## Na2LiTlCl6 (space group R3, No. 146), neutral Li on the Tl site, 40-atom cell, from the pure elements
PBEsol results
formation enthalpy: 0.9 eV

## In2Al4AsSb5 (space group P1), neutral As-on-Sb antisite (site 1 of 5), 24-atom cell, from the pure elements
MACE-MPA-0 (machine-learned potential) results
formation enthalpy: -0.3 eV

## SrCrNiP2 (space group I-4m2, No. 119), neutral Cr vacancy, 25-atom cell, from the pure elements
r2SCAN results
remark: doubtful
formation enthalpy: -0.4 eV

## YScN2 (space group Pmmm, No. 47), neutral N vacancy (next to 2 Sc and 4 Y), 24-atom cell, from the pure elements
HSE06 results
remark: doubtful: it includes the strain energy of another functional's geometry
formation enthalpy: 3.6 eV

## In2PAs (space group Pmm2, No. 25), neutral In vacancy (site 1 of 5), 32-atom cell, from the pure elements
BEEF-vdW results
remark: doubtful: it includes the strain energy of another functional's geometry
formation enthalpy: 2.5 eV

## barium aluminum niobate (Ba2AlNbO6) (space group P4/mmm, No. 123), neutral Nb vacancy, 40-atom cell, from the pure elements
PBEsol results
formation enthalpy: 14.6 eV

## CsKSeF6 (space group P312), neutral H interstitial, 27-atom cell, from the pure elements
PBEsol+D3 results
formation enthalpy: 2.1 eV

## ZrSeTe, neutral Se vacancy in a sheet, 36-atom cell, from the pure elements
PET-OMAD-S (machine-learned potential) results
formation enthalpy: 2.6 eV

## Ta2WN3 (space group P-6m2), neutral W vacancy, 24-atom cell, from the pure elements
PBEsol results
formation enthalpy: 0.0 eV

## Ga7AlAs2Sb6 (space group Pm), neutral Sb vacancy (site 2 of 6), 32-atom cell, from the pure elements
PET-OMat-S (machine-learned potential) results
formation enthalpy: 2.3 eV

## BeHg2Te3 (space group P3m1, No. 156), neutral Hg vacancy (site 1 of 4), 36-atom cell, from the pure elements
MACE-MPA-0 (machine-learned potential) results
formation enthalpy: 0.2 eV

## TaMoS3Se (space group P3m1, No. 156), neutral Mo vacancy (next to 3 S and 3 Se), 36-atom cell, from the pure elements
r²SCAN+SOC results
remark: doubtful: it includes the strain energy of another functional's geometry
formation enthalpy: 5.8 eV

## Sc4In2AlN7 (space group Imm2, No. 44), neutral N vacancy (site 2 of 7), 28-atom cell, from the pure elements
r2SCAN results
formation enthalpy: 3.5 eV

## Ti5Ge2Sb (space group I4/mcm, No. 140), neutral Ge on the Ti site (11-fold site), 32-atom cell, from the pure elements
LDA results
remark: doubtful: it includes the strain energy of another functional's geometry
formation enthalpy: 1.5 eV

## Ca4Pt3 (space group R-3m), neutral Pt interstitial, 28-atom cell, Pt-rich
N12 results
remark: doubtful: it includes the strain energy of another functional's geometry
formation enthalpy: -1.2 eV

## CsRbLi2Se2 (space group P4mm, No. 99), neutral Se vacancy (site 2 of 2), 48-atom cell, from the pure elements
PBEsol results
formation enthalpy: 4.4 eV

## MnRh5Cu2 (space group I4/mmm), neutral Mn vacancy, 32-atom cell, from the pure elements
LDA results
remark: doubtful: it includes the strain energy of another functional's geometry
formation enthalpy: 3.0 eV

## In8As7Sb (space group P-4m2), neutral As vacancy (site 1 of 3), 32-atom cell, from the pure elements
PET-OMAD-S+D3(BJ) (machine-learned potential) results
formation enthalpy: 2.1 eV

## NaAuS2O8 (space group P21/c), neutral Na vacancy, 48-atom cell, from the pure elements
SevenNet-0 (machine-learned potential) results
formation enthalpy: 5.0 eV

## La6PtSe5 (space group C2/m), neutral Se vacancy (site 3 of 3), 36-atom cell, from the pure elements
r²SCAN+rVV10 results
formation enthalpy: 5.3 eV

## HfZrTa2Te8 (space group P-3m1, No. 164), neutral Ta vacancy, 36-atom cell, from the pure elements
r²SCAN+D3(BJ) results
formation enthalpy: 1.9 eV

## Cd3SeTe2 (space group Cm, No. 8), neutral Se vacancy (site 2 of 2), 36-atom cell, from the pure elements
r2SCAN results
formation enthalpy: 3.1 eV

## Zn6S5Te (space group C2, No. 5), neutral S vacancy (site 3 of 3), 36-atom cell, from the pure elements
HSE06 results
remark: doubtful: it includes the strain energy of another functional's geometry
formation enthalpy: 3.5 eV

## V2IrC (space group P63/mmc, No. 194), neutral Ir vacancy, 32-atom cell, from the pure elements
r2SCAN results
formation enthalpy: 3.3 eV

## Sr3Cu2Fe2As4 (space group P-3m1, No. 164), neutral As on the Fe site, 33-atom cell, from the pure elements
PBEsol results
formation enthalpy: 0.3 eV

## ScAgCr2O8 (space group I-4m2, No. 119), neutral Cr vacancy (site 1 of 2), 36-atom cell, from the pure elements
r2SCAN results
remark: doubtful
formation enthalpy: 10.0 eV

## La6GeBi2Te3 (space group C2/m), neutral Bi interstitial, 36-atom cell, from the pure elements
HSE06 results
remark: doubtful: it includes the strain energy of another functional's geometry
formation enthalpy: 1.9 eV

## Y5Au2Sb (space group I4/mcm, No. 140), neutral Y self-interstitial, 32-atom cell, from the pure elements
PET-OMAD-S (machine-learned potential) results
formation enthalpy: 3.0 eV

## LaGaSe2 (space group C2, No. 5), neutral La vacancy, 32-atom cell, from the pure elements
LDA results
remark: doubtful: it includes the strain energy of another functional's geometry
formation enthalpy: 5.8 eV

## Sc2FeSiSn (space group C2/m), neutral Si interstitial, 30-atom cell, from the pure elements
SevenNet-l3i5 (machine-learned potential) results
formation enthalpy: 0.8 eV

## CaTi2Ir2 (space group I4/mmm, No. 139), neutral Ca vacancy, 25-atom cell, from the pure elements
HSE06 results
remark: doubtful: it includes the strain energy of another functional's geometry
formation enthalpy: 3.5 eV

## Si4C3Ge (space group Pmc21), neutral Ge-on-Si antisite (next to 2 C), 32-atom cell, from the pure elements
BEEF-vdW results
formation enthalpy: 0.7 eV